DFT results

- Ru (#194), relaxed [0001] tensile loading at a fixed hydrostatic pressure of 8 GPa, with the pressurized crystal as the stress and strain reference: r2SCAN (remark: past the first instability in r2SCAN) bond length d of the most stretched Ru–Ru pair at a tensile strain of 10% 2.781 angstrom, bond length d of the most stretched Ru–Ru pair at a tensile strain of 12.5% 2.823 angstrom, bond length d of the most stretched Ru–Ru pair at a tensile strain of 15% 2.864 angstrom, bond length d of the most stretched Ru–Ru pair at a tensile strain of 17.5% 2.906 angstrom, bond length d of the most stretched Ru–Ru pair at a tensile strain of 20% 2.948 angstrom, bond length d of the most stretched Ru–Ru pair at a tensile strain of 22.5% 2.990 angstrom
- alpha-quartz SiO2 (P3221), interstitial Fe, net spin 3 μB at charge +1 and 4 μB at charge 0, in a metastable form at charge +1: r2SCAN (remark: the spin is unsure; this method missed its lab check) (1+/0) thermodynamic transition level above the valence band edge 5.30 eV, (1+/0) thermodynamic transition level below the conduction band edge 1.31 eV
- OH- and H-covered (10-10) face of GaN (one OH on each topmost gallium, one H on each topmost nitrogen), etch step *Ga + *OH + HF(g) + HF(g) → *Ga-F + HF(g) + H2O(g) (HF turning OH into H2O, with a second HF as the proton's relay), cell area 0.99 nm²: HSE06-D3(BJ)//r2SCAN+rVV10 (remark: not checked against measurements) relative energy of the separated products (separated reactants = 0) -0.20 eV, adsorbed product complex energy with respect to the isolated reactants -1.25 eV, energy required to desorb both gaseous products 1.04 eV
- amorphous InGaZnO<sub>4</sub> (a-InGaZnO<sub>4</sub>), Zn atom (with a share of the trapped electrons; neighbours O at 2.08, 2.08, 2.08 and 2.30 Å; nearest metal Zn at 2.53 Å; 1.79 Å from the defect) at an O vacancy holding one H (charge -1; as H on metal; the missing O was bonded to 3 In and 1 Zn; nearest metals Zn at 1.5 Å, Zn at 1.7 Å, Zn at 1.8 Å, Zn at 2.4 Å and Zn at 3.2 Å): r2SCAN (remark: a learned potential made the glass; metals trap two of the electrons, and in HSE06 such forms are almost never as stable as charge +1; includes a lasting rearrangement of the glass) excess s-electron population in the atomic sphere over that of the same atom in the absence of the defect 0.07